Formula & Space group & System & Functional & Remark & Result \\
\hline
La-Ni-Au compound La2Ni2Au & Cmmm & - & WC & - & density of states N(E) averaged over approximately E_F ± 0.4 eV 0.795 states/eV per atom \\
potassium gold chloride (K5AuCl4) & C2/m & (010) face, 6.7 Å thick layer & optPBE-vdW & - & theoretical direct gap E_g,dir 2.809 eV \\
SnCd2SiP4 & I-4 & - & LDA & doubtful: it includes the strain energy of another functional's geometry & heat of formation -0.12 eV atom⁻¹ \\
Heusler InNi2Mg & Fm-3m & (110) face, 4.3 Å thick layer & PBEsol & - & workfunction 3.85 eV \\
Ti-Nb-Mo compound Ti2NbMo3 & Amm2 & (010) face, 4.4 Å thick layer & r²SCAN+SOC & doubtful: it includes the strain energy of another functional's geometry & E_surf 2.49 J/m2 \\
CaCu2Si & P63/mmc & - & PET-OMAD-S (machine-learned potential) & without LO-TO splitting & maximum zone-center phonon frequency (no LO-TO splitting) 349 cm^-1 \\
L12 ZnPt3 & Pm-3m & - & HSE06 & - & density of states N(E) averaged over approximately E_F ± 0.4 eV 0.631 states/eV per atom; Hill shear modulus 81.14 GPa; Hill-averaged Young's modulus 218.2 GPa; elastic constant C11 304.6 GPa; elastic constant C12 198.8 GPa; elastic constant C44 108.1 GPa \\
Y-Ti-Ir compound YTi2Ir2 & - & (100) film, thickness t ≈ 8 Å (ordered-cell indices), Co substitution at the outermost Ir sites & r²SCAN & - & theoretical bandgap 0.00 eV \\
GaAlRu8TaZr5 & P2/m & - & HSE06 & - & atomic volume 16.0 Å3/atom \\
Ca-Pd-Ag compound CaPd2Ag4 & I4/mmm & - & r²SCAN & - & lattice constant a 6.917 angstrom; unit-cell edge length c 5.413 angstrom \\
Ag2PbBr4 & C2/m & - & HISS & - & theoretical bandgap 3.88 eV \\
GaAg2BO4 & I-4 & (100) face, 9.7 Å thick layer & r²SCAN & - & ionization energy 5.59 eV \\